First-principles data

* Sr$_3$SnN$_3$ [#148]: r²SCAN formation enthalpy -0.69 eV per atom
* Mo$_4$Ru(0001) surface [#166]: r²SCAN surface energy 2.95 J/m²
* sigma-nickel pyrophosphate [#14]: r2SCAN+U maximum atomic magnetic moment μ$_{max}$ 1.74 μ_B, magnetization 0.00 T, E(lowest non-FM order) − E(FM) -3 meV per magnetic atom
* AgMgGaTe$_3$ [#8]: r²SCAN λ (r2SCAN, 0.1 holes/atom) 0.21, ω$_{log}$ (r2SCAN, 0.1 holes/atom) 6.8 meV, r2SCAN-based critical temperature for superconductivity in anisotropic theory under p-type doping of 0.1 holes per atom 0.0 K, r2SCAN superconducting transition temperature at a doping of 0.1 holes per atom 0.0 K
* Pt6AuSb [Fm-3m]: PBEsol resistivity ρ at 300 K 28.7 μΩ·cm
* Hf2GeSb3 [P-4m2]: r²SCAN calculated density 9.89 g cm⁻³, E$_{compound}$ − E$_{competing}$ phases 6 meV per atom, atomization energy per atom 4.55 eV per atom, DOS at E$_F$ 0.32 per eV per atom
* Sm2Ir2Cu [Immm], (011) surface: r²SCAN work function Φ 3.80 eV
* K$_2$MgGeTe$_4$ [#121]: HSE06 theoretical minimum vertical gap between the valence and conduction bands 1.56 eV, calculated density 4.20 g cm⁻³, E$_{compound}$ − E$_{competing}$ phases -9 meV per atom
* DyPaO4 [I41/amd]: r²SCAN bulk modulus K 214 GPa
* Ba$_2$BiScO$_6$ [#225]: r2SCANh, of the electrons alone, at long wavelengths optical birefringence 0.000, index of refraction (n) 2.088
* Zr$_2$B [#166]: r2SCAN, with independent particles extinction coefficient k of the film at 193 nm 2.03, film RI at 193 nm 1.35, film thickness required to reach an optical density of 3 at 193 nm 54 nm
* CuIn$_3$Se$_5$ [#1]: r²SCAN atomic volume 27.4 Å³ per atom
* Zr$_3$TlO [#221]: r²SCAN magnetic moment 0.39 μB/atom
* Ca$_2$BiO$_2$(AsO$_4$) [#36]: Boltzmann equation in r2SCAN fractional contribution of intermode tunnelling to κ$_{ph}$ at T = 300 K from the phonon Boltzmann equation in r2SCAN 19.36 %, max-to-min anisotropy ratio of the phonon thermal conductivity at 300 K from r²SCAN BTE calculations 2.43, smallest eigenvalue of the κ$_L$ tensor at 300 K (r2SCAN-BTE) 1.08 W/m·K, r2SCAN BTE mode-averaged phonon linewidth normalized by frequency at 300 K 3.38 %, mean κ$_{lat}$ at T = 300 K obtained by solving the phonon Boltzmann equation with r2SCAN force constants 1.82 W/m·K
* cubic magnesium germanide: HSE06 atomic volume 21.6 Å³ per atom
* AgGaAl4S8 [F-43m]: r²SCAN calculated density 3.46 g cm⁻³, E$_{compound}$ − E$_{competing}$ phases 25 meV per atom, atomization energy per atom 4.17 eV per atom
* Mn$_3$FeGe$_2$ [#38]: r²SCAN maximum atomic magnetic moment μ$_{max}$ 3.61 μ_B, magnetization 0.00 T, modulus of the electron spin polarization P(E$_F$) 0.00 %, E(lowest non-FM order) − E(FM) -30 meV per magnetic atom
* La3InTe2 [C2/m]: r²SCAN calculated density 6.21 g cm⁻³, E$_{compound}$ − E$_{competing}$ phases 41 meV per atom, atomization energy per atom 4.54 eV per atom, DOS at E$_F$ 0.37 per eV per atom
* SrGd$_2$O$_4$ [#62]: Boltzmann equation in r2SCAN (remark: without scattering by spins) max-to-min anisotropy ratio of the phonon thermal conductivity at 300 K from r²SCAN BTE calculations 2.44, smallest eigenvalue of the κ$_L$ tensor at 300 K (r2SCAN-BTE) 2.06 W/m·K, directionally averaged lattice contribution to the thermal conductivity at 300 K (DFT, r2SCAN) 3.08 W/m·K
* Ag2HgSiSe4 [Pmn21]: r2SCANh magnetic moment 0.00 μB/atom
* dehydroxylated pyrophyllite (Al$_2$Si$_4$O$_{11}$): r2SCAN+rVV10 r2SCAN-BTE κ$_l$ ∥ a at 300 K 10.04 W/m·K, phonon thermal conductivity along b at 300 K from r²SCAN Boltzmann transport calculations 10.27 W/m·K, c-axis lattice thermal conductivity at 300 K from the Boltzmann transport equation with r2SCAN 1.86 W/m·K, r2SCAN BTE mean free path Λ$_{50}$ at 50% thermal conductivity accumulation at 300 K 8.8 nm, r2SCAN-BTE orientationally averaged lattice thermal conductivity at 300 K in the isotopically pure limit 7.74 W/m·K, relative weight of four-phonon processes in the scattering of heat-conducting phonons at 300 K (r2SCAN Boltzmann transport) 20.8 %
* ilmenite-type CuVO$_3$ [#148]: HSE06 theoretical bandgap 1.73 eV
* Rh$_2$Ag [#164]: isotropic Eliashberg theory in r2SCAN T$_c$ (isotropic Migdal–Eliashberg) 0.0 K
* Ge$_3$AsP$_2$ [#12]: r2SCAN+D4 calculated density 4.38 g cm⁻³, E$_{compound}$ − E$_{competing}$ phases 1 meV per atom
* Ba$_2$InO$_3$Cl [#129], temperature: 600, bands: hse06, carriers: holes, doping: 19: strained cells' levels (r2SCAN, without spin-orbit coupling) hole deformation potential 1.4 eV
* LaN$_2$(10-1) surface [#15]: r²SCAN work function Φ 1.98 eV
* CaBi$_2$Se$_4$ [#166]: AMSET without the carriers' screening of phonons (r2SCAN's bands fitted to HSE06's, with spin-orbit coupling) fraction of electron scattering due to polar phonons in the pure crystal at 900 K 96 %, n-type power factor anisotropy at 900 K (AMSET, best-axis peak over worst-axis value at the same doping) 34.8, AMSET power factor at 900 K and optimal electron doping along the most favourable axis 3.8 μW/(cm K²), electrical conductivity σ calculated with AMSET for 10¹⁹ cm⁻³ electron doping at 900 K 28 S/cm, AMSET carrier mobility at an n-type doping level of 10¹⁹ cm⁻³ and T = 900 K 17 cm2/V·s
* Rb$_3$Ag$_2$F$_6$ [#139]: r²SCAN magnetic moment 0.00 μB/atom
* Y$_4$ThN$_5$ [#87]: Ziman's formula (on r2SCAN's electron-phonon coupling, with PBEsol's spin-orbit correction) d ln ρ$_e$-ph/dT at T = 300 K (r2SCAN, SOC-corrected where applicable) 0.466 % per K
* BaRh6B4 [P6/mmm], (11-20) surface: r²SCAN work function Φ 3.61 eV
* U$_3$O$_7$F [#38]: r2SCAN+U calculated density 8.16 g cm⁻³, E$_{compound}$ − E$_{competing}$ phases -10 meV per atom
* YWN$_3$ [#15]: HSE06+D3 magnetic moment 0.00 μB/atom